trigonal Y<sub>3</sub>Sc<sub>3</sub>IrTe<sub>2</sub> [P31m] by BLYP → mean density of states in a window of roughly ±0.4 eV centred on E<sub>F</sub> 1.037 states/eV per atom
trigonal Cs<sub>2</sub>SrMnBr<sub>6</sub> [P-3m1] by PBEsol → volume 36.7 Å³/atom
orthorhombic ordered Sn<sub>0.25</sub>Ge<sub>0.75</sub>(001) [Cmcm], H-terminated 6.3 Å slab by PBEsol → surface energy referenced to the bulk and molecular H<sub>2</sub> 0.353 J m-2
FeNbGe2 [P4/nmm], Ti substituting for Nb, 1 in 8 by PBEsol → mean density of states in a window of roughly ±0.4 eV centred on E<sub>F</sub> 0.630 states/eV per atom, near-E<sub>F</sub> spin polarization -24.17 %, M<sub>tot</sub> per cell 20.91 Bohr magnetons, maximum local spin moment 2.480 Bohr magnetons